DFT results

TaW5 [Cmmm], -3.6% uniaxial strain along [001]; AM05; density of states within about 0.2 eV of the Fermi level: 0.361 states/eV per atom
MgZr3N [Pmmm, no. 47], -2.4% uniaxial strain parallel to [100]; HSE06; density of states within about 0.2 eV of the Fermi level: 0.389 states/eV per atom; energy relative to the unstrained cell: 7.648 meV/atom; uniaxial stress, positive in tension: -5.326 GPa
ZrHfPt [P4/nmm], on the lattice of ZrTiPt; AM05 (remark: doubtful); density of states within about 0.2 eV of the Fermi level: 0.477 states/eV per atom
TiRu2 [Fd-3m], on the lattice of TiCo2; PBEsol; density of states within about 0.2 eV of the Fermi level: 0.952 states/eV per atom
W2IrRh [P4/mmm, no. 123]; MS-PBEl; density of states within about 0.2 eV of the Fermi level: 0.427 states/eV per atom; mean Fermi velocity: 7.483 10⁵ m/s
LaSr4 [R-3m, no. 166]; LDA; density of states within about 0.2 eV of the Fermi level: 1.181 states/eV per atom
alpha′-Ag3In [Pm-3m, no. 221]; LDA; density of states within about 0.2 eV of the Fermi level: 0.308 states/eV per atom; mean Fermi velocity: 11.93 10⁵ m/s
RuCuAl2 [Cmmm, no. 65]; HSE06; density of states within about 0.2 eV of the Fermi level: 0.304 states/eV per atom
SnCu [R-3m, no. 166]; WC; density of states within about 0.2 eV of the Fermi level: 0.367 states/eV per atom
NbRh2 [Cmcm, no. 63]; r2SCAN; density of states within about 0.2 eV of the Fermi level: 0.837 states/eV per atom
AgInTe2 [R3m, no. 160]; PBEsol; density of states within about 0.2 eV of the Fermi level: 0.183 states/eV per atom; mean Fermi velocity: 3.591 10⁵ m/s; shear modulus (Hill average): 10.59 GPa; Young's modulus (Hill average): 29.34 GPa; energy relative to the I-42d structure: 51.13 meV/atom; Poisson's ratio (Hill average): 0.386
Mo3Pt2Cu3 [P-4m2, no. 115]; PBEsol; density of states within about 0.2 eV of the Fermi level: 0.629 states/eV per atom; shear modulus (Hill average): 85.79 GPa; Young's modulus (Hill average): 230.3 GPa; elastic constant C11: 306.3 GPa; elastic constant C12: 200.3 GPa; elastic constant C13: 212.7 GPa